First-principles data

PET-OMat-S (machine-learned potential) predicts that Sr₂CuO₂Cl₂ (strontium copper oxychloride) [I4/mmm] (uniaxial [110] strain of +3%) has an E_strain of 6.369 meV/atom and an axial stress under uniaxial loading (tensile positive) of 3.677 GPa.

ADP (force field) gives hcp copper (under biaxial strain of +3% in the (0001) plane) an E_strain of 15.82 meV/atom and a half-trace of the in-plane stress tensor (compression negative) of 6.798 GPa.

r2SCAN+D3(BJ) gives C₁₀H₂₄P₂O₄ [C2/m] (uniaxial [001] strain of -2%) an E_strain of 0.185 meV/atom and an axial stress under uniaxial loading (tensile positive) of 0.058 GPa.

MACE-MPA-0 (machine-learned potential) gives ordered Y₃Sc₀.₅Ga₀.₅N₄ [P2/m] (under biaxial strain of +3% in the (001) plane) an E_strain of 25.14 meV/atom and a half-trace of the in-plane stress tensor (compression negative) of 9.174 GPa.

r2SCAN+D3(BJ) gives PdN₂F₁₄ [I4/m] (under biaxial strain of +3% in the (001) plane) an E_strain of 0.723 meV/atom and a half-trace of the in-plane stress tensor (compression negative) of 0.679 GPa.

SevenNet-0 (machine-learned potential) predicts that Pd₂CoNiSb₈ [P1̄] (under biaxial strain of +0.75% in the (001) plane) has an E_strain of 0.619 meV/atom and a half-trace of the in-plane stress tensor (compression negative) of 0.604 GPa.

r2SCAN+rVV10 gives O1-nickel dioxide (uniaxial [11̄00] strain of +1.6%) an E_strain of 2.480 meV/atom and an axial stress under uniaxial loading (tensile positive) of 5.510 GPa.

MACE-MPA-0 (machine-learned potential) predicts that pyrite-type PbO2 [Pa-3] (-1% biaxial strain in the (001) plane) has an E_strain of 1.865 meV/atom and a half-trace of the in-plane stress tensor (compression negative) of -2.225 GPa.